Simulation summary

Within r²SCAN, the (11-20) surface plane of Cd4HgSTe4 [R3m, no. 160] (t_film = 9.0 Å) is found to have a γ_surf of 0.21 J/m^2.

Within BEEF-vdW, a neutral O vacancy in SrB2NbO6 [R-3] (30-atom cell, from the pure elements) (remark: doubtful: it includes the strain energy of another functional's geometry) is found to have a ΔE_f of 5.19 eV.

A Zr_{Y} center (next to 3 As and 3 Te) in Y8As3Te4Se [R-3m, no. 166] (site fraction 1/16) was studied in r²SCAN, where its a equals 8.364 Å, its unit-cell parameter c equals 21.12 Å, its ⟨d⟩ from the doped site to its 6 NNs equals 2.946 Å and its ΔV_atom/V_atom equals -0.928 %.

IrPdSi2 [Pmc2_1, no. 26] was studied in vdW-DF, where its electronic density of states near the Fermi level (within about 0.2 eV) equals 0.217 states/eV per atom.

The (10-10) surface of GdCd3 [P63/mmc] (11.4 Å film) was studied in PBEsol+SOC, where its computed bandgap equals 0.00 eV.

Within LDA, the (110) surface plane of CaLaCuGa [F-43m, no. 216] (t_film = 10.2 Å) (remark: doubtful: it includes the strain energy of another functional's geometry) is found to have a γ_surf of 0.89 J/m^2.

The (010) surface plane of Ga2AlP2Sb [Cm, no. 8] (t_film = 6.0 Å) was studied in HSE06, where its computed minimum direct band gap equals 1.087 eV.

Within PBEsol, the (110) surface plane of B2CS [I-42d, no. 122] (t_film = 8.8 Å) is found to have a computed bandgap of 0.68 eV.

Na2Li2MgZnTe4 [Cm, no. 8] was studied in LDA (remark: doubtful: it includes the strain energy of another functional's geometry), where its E_mix (ref. NaLiZnTe2 and NaLiMgTe2, both P3m1) equals 2.305 meV atom⁻¹.

Within PBEsol, a Na_{Ba} center in scheelite-type BaMoO4 (site fraction 1/4) is found to have a substitution energy E_sub of 5.82 eV.

Within r²SCAN, the (010) surface plane of SiGe [Cm, no. 8] (slab thickness 3.9 Å, H-passivated) is found to have a computed minimum direct band gap of 2.299 eV.

Within HSE06, a neutral V_{Bi} center (site 1 of 4) in Ca4Ni3Bi8 [P-4m2, no. 115] (supercell size: 30 atoms, reference: pure elements) (remark: doubtful: it includes the strain energy of another functional's geometry) is found to have a ΔE_f of 0.56 eV.